Relaxed structures from a DFT study of these cases:
- P on Si's site with added H near the interface of pseudomorphic Si0.5Ge0.5 on Si(001)
- P on Si's site near the interface of pseudomorphic Si0.5Ge0.5 on Si(001)

They can include metastable forms and reference structures, such as a clean host or a free molecule. Learned potentials proposed many of the starting structures, and made any amorphous part.

A periodic cell (Ge60HPSi179, charge +1, net moment 1 μB), relaxed in HSE06:
241
Lattice="12.174 0 0 0 12.174 0 0 0 33.1968" pbc="T T T"
Ge 7.908 0.593 0.695
Si 11.592 1.814 0.677
Si 3.045 3.018 0.736
Si 6.673 4.263 0.674
Ge 10.347 5.467 0.671
Ge 1.835 6.666 0.719
Si 5.465 7.964 0.69
Ge 9.117 9.16 0.705
Ge 0.628 10.307 0.702
Si 4.267 11.569 0.731
Ge 0.025 0.018 2.113
Si 3.652 1.205 2.114
Ge 7.248 2.451 2.111
Ge 10.998 3.624 2.102
Si 2.413 4.812 2.114
Ge 6.074 6.109 2.053
Ge 9.787 7.316 2.132
Si 1.229 8.494 2.125
Si 4.893 9.762 2.098
Si 8.478 10.96 2.129
Si 1.863 0.616 3.515
Si 5.441 1.791 3.518
Ge 9.125 3.044 3.522
Si 0.626 4.258 3.521
Ge 4.228 5.476 3.499
Ge 7.897 6.732 3.526
Si 11.638 7.88 3.518
Ge 3.056 9.152 3.509
Si 6.679 10.365 3.511
Ge 10.315 11.558 3.509
Si 6.078 0.001 4.898
Ge 1.222 2.429 4.943
Ge 4.859 3.62 4.942
Si 0.023 6.066 4.886
Si 3.644 7.307 4.898
Si 7.282 8.568 4.894
Ge 10.993 9.703 4.905
Si 2.466 11.009 4.903
Ge 9.721 1.214 4.992
Ge 8.493 4.876 4.964
Si 7.843 0.623 6.325
Ge 10.391 5.484 6.344
Ge 1.841 6.665 6.309
Ge 5.47 7.909 6.286
Ge 9.119 9.095 6.318
Ge 0.643 10.429 6.332
Si 4.264 11.605 6.272
Si 11.572 1.821 6.374
Si 3.033 3.062 6.364
Si 6.682 4.223 6.352
Ge 3.654 1.222 7.741
Si 7.257 2.42 7.714
Si 10.987 3.633 7.72
Si 2.46 4.856 7.744
Ge 6.077 6.057 7.749
Ge 1.198 8.531 7.732
Ge 4.849 9.787 7.692
Ge 8.548 10.995 7.718
Si 0.005 0.048 7.784
Si 9.715 7.286 7.753
Si 5.479 1.876 9.141
Ge 9.125 3.022 9.072
Si 4.239 5.452 9.146
Si 7.916 6.703 9.116
Ge 6.696 10.379 9.143
Si 10.379 11.558 9.136
Si 1.815 0.633 9.158
Ge 0.623 4.249 9.151
Ge 11.521 7.913 9.177
Ge 3.031 9.165 9.17
Ge 9.736 1.191 10.547
Si 4.827 3.651 10.529
Ge 8.51 4.881 10.507
Si 10.91 9.764 10.548
Si 2.397 11.011 10.528
Ge 6.106 0.074 10.568
Si 1.26 2.43 10.566
Si 0.032 6.087 10.557
Ge 3.656 7.278 10.571
Ge 7.309 8.507 10.556
Si 3.042 3.07 11.949
Ge 6.661 4.234 11.944
Ge 10.366 5.502 11.937
Si 9.118 9.197 11.95
Ge 0.58 10.38 11.929
Ge 4.21 11.619 11.94
Si 7.932 0.632 12.002
Ge 11.603 1.817 11.967
Si 1.817 6.656 11.958
Si 5.487 7.893 11.96
Si 3.63 1.277 13.334
Ge 1.207 8.501 13.336
Ge 4.879 9.739 13.328
Si 8.555 10.994 13.347
Si 7.328 2.438 13.365
Ge 10.953 3.666 13.403
Si 2.437 4.876 13.352
Ge 6.053 6.089 13.405
Ge 9.687 7.355 13.354
Si 12.157 12.163 13.387
Ge 1.828 0.629 14.745
Ge 5.459 1.863 14.743
Si 0.638 4.307 14.736
Si 10.348 11.572 14.748
Si 9.09 3.075 14.772
Si 4.211 5.475 14.795
Si 7.907 6.671 14.78
Ge 11.528 7.966 14.803
Ge 3.058 9.088 14.785
Ge 6.727 10.394 14.756
Si 6.047 0.033 16.15
Ge 9.714 1.225 16.154
Ge 1.222 2.505 16.16
Si 4.856 3.687 16.168
Si 8.515 4.877 16.162
Ge 0.012 6.088 16.187
Si 3.653 7.274 16.203
Ge 7.315 8.506 16.177
Si 10.93 9.811 16.189
Ge 2.438 10.952 16.207
Si 7.828 0.643 17.525
Si 11.555 1.88 17.536
Si 6.684 4.287 17.521
Si 3.071 3.069 17.562
Si 10.323 5.472 17.552
Si 1.849 6.703 17.585
Si 5.473 7.903 17.571
Si 9.145 9.143 17.574
Si 0.568 10.358 17.573
Si 4.291 11.595 17.576
Si 0.007 0.064 18.861
Si 3.638 1.231 18.923
Si 7.286 2.469 18.902
Si 10.941 3.667 18.929
Si 2.445 4.87 18.937
Si 6.084 6.086 18.921
Si 9.759 7.313 18.917
Si 1.231 8.538 18.922
Si 4.876 9.748 18.928
Si 8.434 10.992 18.86
Si 10.199 11.933 20.04
Si 1.814 0.596 20.286
Si 5.474 1.83 20.263
Si 9.093 3.116 20.274
Si 0.619 4.225 20.279
Si 4.273 5.461 20.293
Si 7.91 6.735 20.256
Si 11.616 7.817 20.28
Si 3.057 9.126 20.304
P 6.691 10.353 20.285
H 10.648 10.655 20.962
Si 1.223 2.414 21.645
Si 8.503 4.927 21.649
Si 3.658 7.284 21.649
Si 7.301 8.541 21.635
Si 2.429 10.946 21.642
Si 6.084 12.169 21.628
Si 9.698 1.331 21.659
Si 4.876 3.637 21.659
Si 0.025 6.026 21.658
Si 11.081 9.402 21.887
Si 7.918 0.586 22.997
Si 11.57 1.819 23.004
Si 3.045 3.031 23.005
Si 6.699 4.262 23.006
Si 10.35 5.466 23.006
Si 1.836 6.679 23.015
Si 5.473 7.919 23.003
Si 4.26 11.54 22.996
Si 9.105 9.092 23.061
Si 0.672 10.317 23.079
Si 3.665 1.208 24.354
Si 7.299 2.422 24.355
Si 10.956 3.64 24.367
Si 2.443 4.855 24.371
Si 6.097 6.085 24.365
Si 9.725 7.261 24.395
Si 1.252 8.487 24.409
Si 4.876 9.731 24.375
Si 8.533 10.954 24.377
Si 12.168 12.166 24.369
Si 1.835 0.598 25.714
Si 5.482 1.814 25.723
Si 9.132 3.018 25.72
Si 0.61 4.255 25.724
Si 4.268 5.471 25.724
Si 11.564 7.903 25.732
Si 6.703 10.335 25.728
Si 10.356 11.554 25.739
Si 7.908 6.662 25.753
Si 3.07 9.108 25.755
Si 9.743 1.205 27.093
Si 1.226 2.427 27.076
Si 4.879 3.642 27.081
Si 8.519 4.832 27.098
Si -0.001 6.076 27.09
Si 3.669 7.283 27.101
Si 7.309 8.506 27.09
Si 10.96 9.726 27.095
Si 2.442 10.95 27.081
Si 6.092 12.163 27.083
Si 7.912 0.596 28.446
Si 11.578 1.817 28.441
Si 3.05 3.039 28.437
Si 10.348 5.46 28.447
Si 1.829 6.69 28.447
Si 0.618 10.344 28.44
Si 4.264 11.558 28.44
Si 6.696 4.235 28.457
Si 5.488 7.893 28.452
Si 9.13 9.12 28.451
Si 3.655 1.212 29.798
Si 7.301 2.411 29.817
Si 10.966 3.638 29.805
Si 2.444 4.864 29.802
Si 6.09 6.067 29.808
Si 9.733 7.288 29.802
Si 1.223 8.523 29.8
Si 4.871 9.726 29.791
Si 8.521 10.95 29.808
Si 0.017 12.169 29.802
Si 11.563 7.91 31.145
Si 10.359 11.566 31.15
Si 1.842 0.6 31.171
Si 5.465 1.818 31.173
Si 9.136 3.026 31.159
Si 0.625 4.245 31.159
Si 4.263 5.472 31.173
Si 7.905 6.684 31.166
Si 3.053 9.127 31.159
Si 6.686 10.341 31.155
Si 9.771 1.213 32.52
Si 1.241 2.428 32.533
Si 4.847 3.641 32.54
Si 8.491 4.844 32.507
Si 0.01 6.084 32.485
Si 3.672 7.313 32.522
Si 7.28 8.516 32.513
Si 10.957 9.739 32.496
Si 2.477 10.952 32.529
Si 6.056 12.155 32.518

A periodic cell (Ge60HPSi179), relaxed in HSE06:
241
Lattice="12.174 0 0 0 12.174 0 0 0 33.1968" pbc="T T T"
Ge 7.905 0.603 0.694
Si 11.588 1.825 0.677
Si 3.041 3.028 0.735
Si 6.666 4.274 0.675
Ge 10.34 5.479 0.671
Ge 1.83 6.676 0.721
Si 5.46 7.976 0.692
Ge 9.113 9.171 0.707
Ge 0.627 10.318 0.705
Si 4.265 11.58 0.729
Ge 0.023 0.028 2.115
Si 3.65 1.213 2.114
Ge 7.244 2.46 2.11
Ge 10.994 3.633 2.102
Si 2.41 4.819 2.115
Ge 6.069 6.118 2.055
Ge 9.784 7.324 2.134
Si 1.226 8.502 2.128
Si 4.891 9.771 2.099
Si 8.475 10.968 2.13
Si 1.864 0.617 3.516
Si 5.441 1.791 3.518
Ge 9.125 3.043 3.522
Si 0.625 4.259 3.522
Ge 4.227 5.477 3.502
Ge 7.896 6.733 3.529
Si 11.637 7.88 3.521
Ge 3.057 9.153 3.511
Si 6.679 10.366 3.512
Ge 10.316 11.559 3.51
Ge 1.223 2.428 4.944
Ge 4.861 3.618 4.944
Si 0.025 6.065 4.888
Si 3.646 7.306 4.902
Si 7.283 8.566 4.897
Ge 10.992 9.7 4.907
Si 2.466 11.007 4.905
Si 6.078 12.172 4.899
Ge 9.721 1.212 4.993
Ge 8.496 4.874 4.965
Si 7.845 0.613 6.327
Ge 10.396 5.474 6.347
Ge 1.845 6.657 6.312
Ge 5.474 7.9 6.29
Ge 9.121 9.086 6.322
Ge 0.645 10.417 6.333
Si 4.266 11.595 6.275
Si 11.576 1.811 6.375
Si 3.037 3.052 6.365
Si 6.688 4.213 6.353
Ge 3.658 1.21 7.743
Si 7.263 2.407 7.715
Si 10.995 3.62 7.723
Si 2.467 4.844 7.746
Ge 6.087 6.044 7.75
Ge 1.203 8.519 7.737
Ge 4.852 9.775 7.699
Ge 8.55 10.985 7.722
Si 0.007 0.034 7.782
Si 9.72 7.274 7.757
Si 5.487 1.855 9.143
Ge 9.133 3.003 9.074
Si 4.252 5.429 9.145
Si 7.925 6.684 9.122
Ge 6.702 10.361 9.149
Si 10.383 11.541 9.139
Si 1.82 0.61 9.154
Ge 0.634 4.229 9.154
Ge 11.527 7.893 9.182
Ge 3.037 9.144 9.178
Si 4.837 3.627 10.532
Ge 8.521 4.857 10.512
Si 2.403 10.992 10.533
Ge 6.113 0.055 10.576
Ge 9.744 1.172 10.553
Si 1.268 2.401 10.564
Si 0.04 6.064 10.561
Ge 3.671 7.248 10.57
Ge 7.318 8.488 10.563
Si 10.917 9.746 10.55
Si 3.054 3.024 11.946
Ge 6.673 4.204 11.948
Ge 10.377 5.472 11.944
Ge 0.588 10.356 11.932
Ge 4.219 11.591 11.948
Si 7.943 0.607 12.01
Ge 11.614 1.793 11.973
Si 1.837 6.615 11.953
Si 5.496 7.868 11.965
Si 9.13 9.173 11.956
Si 2.43 4.815 13.343
Ge 1.242 8.468 13.315
Ge 4.892 9.713 13.335
Si 3.653 1.244 13.351
Si 7.339 2.409 13.378
Ge 10.959 3.635 13.418
Ge 6.062 6.057 13.404
Ge 9.699 7.325 13.356
Si 8.571 10.97 13.355
Si 12.169 12.141 13.393
Ge 1.845 0.594 14.755
Ge 5.486 1.817 14.774
Si 9.098 3.04 14.792
Si 0.644 4.254 14.761
Si 4.208 5.407 14.763
Si 7.913 6.645 14.781
Ge 11.573 7.915 14.769
Ge 3.072 9.056 14.791
Ge 6.745 10.356 14.761
Si 10.367 11.541 14.757
Si 10.994 9.752 16.142
Ge 9.719 1.188 16.18
Ge 1.225 2.447 16.197
Si 4.866 3.653 16.176
Si 8.515 4.85 16.17
Ge 0.015 6.051 16.193
Si 3.646 7.192 16.152
Ge 7.327 8.474 16.186
Ge 2.471 10.93 16.224
Si 6.091 12.16 16.185
Si 6.689 4.257 17.539
Si 5.437 7.838 17.512
Si 9.212 9.112 17.515
Si 7.863 0.583 17.589
Si 11.554 1.818 17.581
Si 3.079 3.049 17.577
Si 10.324 5.444 17.56
Si 1.855 6.687 17.577
Si 0.59 10.343 17.57
Si 4.322 11.575 17.603
Si 3.659 1.225 18.948
Si 7.284 2.436 18.925
Si 10.944 3.638 18.933
Si 2.446 4.866 18.94
Si 6.096 6.075 18.924
Si 9.759 7.292 18.913
Si 1.243 8.528 18.922
Si 4.869 9.663 18.865
Si 8.558 10.898 18.869
Si 12.145 12.163 18.934
P 6.979 9.487 19.656
Si 1.808 0.617 20.284
Si 5.45 1.911 20.31
Si 9.126 3.003 20.284
Si 0.605 4.26 20.283
Si 4.262 5.508 20.291
Si 7.946 6.631 20.283
Si 11.587 7.895 20.276
Si 3.062 9.165 20.303
Si 10.316 11.546 20.309
H 6.399 11.227 20.935
Si 1.208 2.443 21.648
Si 8.539 4.816 21.643
Si 0.004 6.083 21.649
Si 3.643 7.327 21.645
Si 7.331 8.442 21.626
Si 10.966 9.723 21.637
Si 9.723 1.204 21.662
Si 4.852 3.713 21.672
Si 2.434 10.988 21.657
Si 6.02 0.204 21.793
Si 11.553 1.838 23.007
Si 3.026 3.068 23.014
Si 6.699 4.287 23.016
Si 10.344 5.481 23.002
Si 1.821 6.712 23.008
Si 5.465 7.961 22.99
Si 9.119 9.166 22.987
Si 0.603 10.364 23.004
Si 7.914 0.676 23.069
Si 4.213 11.626 23.062
Si 9.72 7.322 24.346
Si 12.162 0.016 24.368
Si 3.615 1.264 24.408
Si 7.305 2.49 24.413
Si 10.954 3.669 24.373
Si 2.426 4.893 24.372
Si 6.09 6.128 24.354
Si 1.209 8.54 24.363
Si 4.861 9.777 24.365
Si 8.507 10.981 24.369
Si 1.796 0.639 25.748
Si 5.468 1.852 25.741
Si 0.601 4.284 25.732
Si 4.262 5.502 25.715
Si 7.91 6.719 25.726
Si 11.548 7.934 25.714
Si 3.036 9.15 25.719
Si 6.686 10.366 25.729
Si 10.336 11.582 25.727
Si 9.137 3.079 25.753
Si 6.078 0.018 27.087
Si 9.733 1.235 27.093
Si 1.2 2.465 27.101
Si 4.866 3.68 27.089
Si 8.52 4.9 27.101
Si 12.16 6.113 27.084
Si 3.644 7.322 27.076
Si 7.298 8.54 27.085
Si 10.946 9.756 27.085
Si 2.427 10.976 27.08
Si 7.902 0.624 28.445
Si 3.039 3.068 28.445
Si 1.818 6.718 28.439
Si 5.469 7.922 28.436
Si 9.12 9.149 28.447
Si 0.604 10.366 28.438
Si 4.252 11.58 28.44
Si 11.556 1.846 28.456
Si 6.692 4.277 28.451
Si 10.344 5.503 28.456
Si 0.007 0.017 29.803
Si 3.646 1.234 29.798
Si 7.293 2.444 29.81
Si 10.95 3.67 29.812
Si 2.431 4.893 29.802
Si 6.074 6.099 29.804
Si 9.726 7.324 29.809
Si 1.213 8.546 29.799
Si 4.862 9.748 29.789
Si 8.514 10.977 29.807
Si 1.835 0.617 31.171
Si 5.461 1.839 31.168
Si 9.124 3.05 31.163
Si 0.615 4.267 31.16
Si 4.254 5.493 31.173
Si 7.893 6.709 31.163
Si 11.559 7.933 31.151
Si 3.046 9.145 31.158
Si 6.679 10.36 31.153
Si 10.352 11.585 31.151
Si 6.051 0 32.514
Si 9.764 1.232 32.52
Si 1.234 2.445 32.533
Si 4.839 3.658 32.538
Si 8.478 4.866 32.507
Si 0.002 6.102 32.488
Si 3.664 7.33 32.523
Si 7.273 8.535 32.514
Si 10.953 9.759 32.501
Si 2.472 10.968 32.529
